{"compound": "Al₄LaSc", "space_group": "R3̄m", "method": "r²SCAN+rVV10", "E_f [eV/atom]": -0.5}
{"compound": "C₄Hf₈N", "space_group": "R3̄m", "method": "r2SCAN", "E_f [eV/atom]": -1.0}
{"compound": "Al₄NiSc₂Si₂", "space_group": "I4/mmm", "method": "r²SCAN+rVV10", "E_f [eV/atom]": -0.6}
{"compound": "thallous carbonate (Tl₂CO₃)", "space_group": "C2/m", "method": "r²SCAN+rVV10", "E_f [eV/atom]": -1.2, "experiment": "formation enthalpy = -700 kJ/mol, or -1.209 eV/atom (298 K)"}